{"formula": "BAl₄NAs₄", "sg": "Imm2", "xc": "LDA", "calculated E_gap [eV]": 0.00}
{"formula": "Y₂CN₂O₂", "sg": "P6₃/mmc", "xc": "GW (G₀W₀@HSE06)", "calculated E_gap [eV]": 5.84}
{"formula": "Cu₃V", "sg": "Pmmn", "xc": "PBEsol+SOC", "calculated E_gap [eV]": 0.00}
{"formula": "Gd₂Ba₃Se₆", "sg": "I4/mmm", "xc": "DD-PBE0", "calculated E_gap [eV]": 2.26}
{"formula": "PbZrHf₂O₈", "sg": "P4̄2m", "xc": "WC", "calculated E_gap [eV]": 2.38}
{"formula": "SnSi₆C₃", "sg": "R3m", "xc": "HSE06", "calculated E_gap [eV]": 0.00}
{"formula": "ZnSn₂MgTe₄", "sg": "Pmm2", "xc": "HSE06", "calculated E_gap [eV]": 0.64}
{"formula": "V₂FeBaAgNaO₈", "sg": "P3m1", "case": "-1% (0001) biaxial strain", "xc": "TASK", "remark": "doubtful: a missing or small moment may come from starting with too little spin, or none", "calculated E_gap [eV]": 1.49}
{"formula": "NbZrRuN₂", "sg": "R3m", "case": "uniaxially strained by -3% along [0001]", "xc": "rSCAN", "calculated E_gap [eV]": 0.00}
{"formula": "Sn₂TiS₃Se₃", "sg": "R3", "case": "uniaxially strained by +2% along [112̄0]", "xc": "HSE06+D3", "calculated E_gap [eV]": 0.70}
{"formula": "RbCaH3", "sg": "Pm-3m", "xc": "GW (G₀W₀@PBE)", "calculated E_gap [eV]": 5.85}
{"formula": "Cu₄IrTi", "sg": "F4̄3m", "case": "-1.2% (001) biaxial strain", "xc": "LDA", "calculated E_gap [eV]": 0.00}
{"formula": "vanadium(III) chloride (VCl₃)", "case": "two-dimensional crystal, cell parameters taken from TiCl₃", "xc": "HSEsol", "calculated E_gap [eV]": 2.38}
{"formula": "rhenium triboride (ReB₃)", "sg": "R3̄m", "case": "+1.5% (0001) biaxial strain", "xc": "SCAN", "calculated E_gap [eV]": 0.00}
{"formula": "PbPt₂Pu₂", "sg": "P4/mbm", "xc": "PBEsol+SOC", "calculated E_gap [eV]": 0.00}
{"formula": "In₃Ag₁₃", "sg": "Amm2", "case": "uniaxially strained by -1% along [100]", "xc": "HISS", "calculated E_gap [eV]": 0.00}
{"formula": "CdMg₂Li₉O₃", "sg": "P3̄m1", "case": "cell parameters taken from Li₉Mg₂CoO₃", "xc": "HSE06", "calculated E_gap [eV]": 0.00}
{"formula": "Bi₂Sn₃Se₃Te₃", "sg": "C2/m", "case": "+2% (010) biaxial strain", "xc": "HSE06", "calculated E_gap [eV]": 0.00}
{"formula": "Ag₂Si₃", "sg": "P6₃/mmc", "case": "cell parameters taken from Ag₂Ge₃", "xc": "optB88-vdW", "calculated E_gap [eV]": 0.00}
{"formula": "C₆H₁₀Br₂HgN₂S₄", "sg": "P1̄", "case": "3 GPa", "xc": "HSE06+D3", "calculated E_gap [eV]": 3.91}
{"formula": "Ca₄N₂Se", "sg": "Cmcm", "case": "15 GPa", "xc": "r²SCAN", "calculated E_gap [eV]": 1.24}
{"formula": "CaIrO3-type magnesium metasilicate", "case": "-3% (001) biaxial strain", "xc": "HSE06", "calculated E_gap [eV]": 7.70, "observed": "unstrained MgSiO3 (enstatite, Pbca): band gap 8.8 eV (300 K, normal-incidence specular reflectance)"}
{"formula": "In₄BAs₃Sb₂", "sg": "Cm", "case": "+1% (001) biaxial strain", "xc": "HSE06", "calculated E_gap [eV]": 0.20}
{"formula": "ordered Sn₀.₅Si₀.₅O₂", "sg": "P312", "case": "P312 atomic arrangement with 88% mixed pairs", "xc": "HSE06", "calculated E_gap [eV]": 4.96}
{"formula": "AlGa₂InSb₄", "sg": "Fmm2", "xc": "r²SCAN", "calculated E_gap [eV]": 0.49}
{"formula": "NiNb4", "sg": "C2/m", "case": "on the lattice of WNb4", "xc": "PBEsol", "calculated E_gap [eV]": 0.00}
{"formula": "Zn₅Au₂Pd", "sg": "I4/mmm", "case": "12 GPa", "xc": "PBEsol", "calculated E_gap [eV]": 0.00}
{"formula": "Ta2NiSi2", "sg": "P4/mbm", "xc": "HSE06", "calculated E_gap [eV]": 0.00}
{"formula": "neon (Ne)", "sg": "Im3̄m", "case": "2 GPa", "xc": "HSE06+D3", "calculated E_gap [eV]": 15.12, "observed": "Ne (solid, Fm-3m) at ambient pressure: band gap 21.6 eV"}
{"formula": "RnF₃", "sg": "P2₁/c", "xc": "DD-RSH-CAM", "calculated E_gap [eV]": 7.22}
{"formula": "PtNb₃S₆Se₂", "sg": "P3m1", "xc": "r2SCAN+rVV10", "calculated E_gap [eV]": 0.00}
{"formula": "Pd₂Ta₂GeSi", "sg": "Pmc2₁", "xc": "AM05", "calculated E_gap [eV]": 0.00}